Calculated properties

crystal  symmetry  theory  result
triclinic C12H7F4I2NO  P-1  r2SCAN + spin-orbit coupling  r2SCAN-calculated gap including spin-orbit effects 3.12 eV
tetragonal AuPt6W  P4/mmm  r2SCAN  bare plasma frequency ωpl 3.77 eV; r.m.s. Fermi speed 3.67 ×10⁵ m/s; resistivity–mean free path product (ρλ) 14.5 ×10⁻¹⁶ Ω m²; minimum plasma frequency 2.61 eV; ωp,max 4.23 eV; resistivity × MFP along the best axis 12.1 ×10⁻¹⁶ Ω m²
tetragonal Al3Zn4PdLa2  P-4m2  r2SCAN  ρ × λ (worst axis) 19.6 ×10⁻¹⁶ Ω m²
monoclinic Tl5NaI6  C2/m  r2SCAN+rVV10 shifted to the HSE06 gap  long-wavelength refractive index 2.31; high-frequency dielectric constant 5.36; refractive index at 589 nm 2.48; birefringence in the long-wavelength limit 0.016; refractive-index anisotropy at 589 nm 0.021; Abbe number 10
monoclinic ordered RuAs0.5P1.5  Pm  r2SCAN  pressure derivative of the band gap -1.8 meV/GPa; calculated volumetric deformation potential of the energy gap 0.34 eV; calculated derivative of the smallest direct gap with respect to ln V -1.26 eV; bulk modulus of elasticity 186 GPa
triclinic VPdCaO5  P-1  HSE06  maximum absolute local magnetic moment on Pd (atomic-sphere integration) 0.64 μ_B; maximum absolute local magnetic moment on O (atomic-sphere integration) 0.26 μ_B
Ba2Mg7  R-3m  r2SCAN  bandwidth of hyperbolic dispersion 0.00 eV; avg. Im ε_inter for λ from 800 to 2500 nm 39
tetragonal Ir2SrGe2  I4/mmm  r2SCAN  mean Bader charge on strontium atoms 1.41 e; mean Bader charge on iridium atoms -0.83 e; mean Bader charge on germanium atoms 0.12 e